When Mn3Co2Ni7 in P2/m ((001) biaxial strain, ε∥ = +1.6%, ε⊥ = 0) is calculated with MEAM (force field), the strain energy is 7.126 meV/atom and the mean in-plane normal stress in the tension-positive convention is 6.054 GPa.
We ran rigid-ion Morse (force field) on MgZn7O8 in C2/m (biaxial ε∥ = +1%, (001) plane) and found that its strain energy is 2.027 meV/atom and its mean in-plane normal stress in the tension-positive convention is 3.470 GPa.
When Sn7Ge in P-43m ((110) biaxial strain, ε∥ = +1.5%, ε⊥ = 0) is calculated with GFN1-xTB (tight binding), the strain energy is 6.317 meV/atom and the mean in-plane normal stress in the tension-positive convention is 1.937 GPa.
When B2NAs in P-4m2 (uniaxial [001] strain of -0.5%) is calculated with GFN1-xTB (tight binding), the strain energy is 0.252 meV/atom and the uniaxial stress (+ tensile, − compressive) is -1.703 GPa.
When Al4PAs3 in P-43m (uniaxial [001] strain of +1%) is calculated with r²SCAN, the strain energy is 0.582 meV/atom and the uniaxial stress (+ tensile, − compressive) is 0.858 GPa.
When BiSmCuO4 in I4mm (uniaxial [100] strain of +2.4%, laterally clamped) is calculated with PET-OMat-S (machine-learned potential), the strain energy is 5.316 meV/atom and the uniaxial stress (+ tensile, − compressive) is 4.954 GPa.
When Ag2ZnSnS4 in I-42m (biaxial ε∥ = -1.5%, (110) plane) is calculated with optB88-vdW, the strain energy is 3.031 meV/atom and the mean in-plane normal stress in the tension-positive convention is -1.341 GPa.
We ran PET-OMat-S (machine-learned potential) on Pb4GeSn3 in P2 (-2% uniaxial strain along [001]) and found that its strain energy is 0.951 meV/atom and its uniaxial stress (+ tensile, − compressive) is -0.388 GPa.
When Ge4OS3 in Pm (uniaxial [010] strain of -1.6%) is calculated with LDA, the strain energy is 1.303 meV/atom and the uniaxial stress (+ tensile, − compressive) is -1.449 GPa.
We ran PET-MAD-S 1.6 (machine-learned potential) on NbCrN in P4/nmm (-1.5% biaxial strain in the (001) plane) and found that its strain energy is 11.69 meV/atom and its mean in-plane normal stress in the tension-positive convention is -11.51 GPa.
When SnSi5C2 in Cm (-1.5% biaxial strain in the (001) plane) is calculated with MACE-MPA-0 (machine-learned potential), the strain energy is 3.256 meV/atom and the mean in-plane normal stress in the tension-positive convention is -2.109 GPa.
When FeCo7 in Fmmm (biaxial ε∥ = -1%, (010) plane) is calculated with MACE-MPA-0 (machine-learned potential), the strain energy is 1.376 meV/atom and the mean in-plane normal stress in the tension-positive convention is -2.111 GPa.